DFT results

Crystal & Symmetry & Method & Bulk modulus B0 [GPa] \\
\hline
AlB12C2 & No. 8 & r2SCAN meta-GGA & 232 \\
Y4Ir3 & No. 166 & r2SCAN meta-GGA & 108 \\